formula, system, functional, remark, E_TS − E(separated reactants) [eV], reaction barrier from the adsorbed state [eV]
"methylated amorphous SiO2 (a model of SiOCH), with 2.8 Si-CH3 and 1.4 OH per nm²", "reaction [CH3O3S]* + Ru(tmm)(CO)3 → [CH3O3S]Ru(tmm)(CO)2* + CO (Ru(tmm)(CO)3 = tricarbonyl(trimethylenemethane)ruthenium) at a full inhibitor layer of methanesulfonic acid (bound by MeSO3H + OH* → CH3SO3* + H2O; 0.7 per nm²), 1.45 nm² cell", rev-vdW-DF2//r2SCAN+rVV10, not checked against measurements; an unconfirmed saddle; one patch of a glass that a learned potential made; the slab may have a lower form, 1.50, 1.91
clean Ru(0001), "reaction [S]* + HfCp(NMe2)3 → NMe2* + [S]Hf(C5H5)(NMe2)2* (HfCp(NMe2)3 = (cyclopentadienyl)tris(dimethylamido)hafnium) at a full inhibitor layer of benzenethiol (bound by PhSH → C6H5* + S* + ½ H2; 1.9 per nm²), 1.57 nm² cell", rev-vdW-DF2//r2SCAN+rVV10, "not checked against measurements; from a constrained structure, not a true saddle", 1.18, 1.98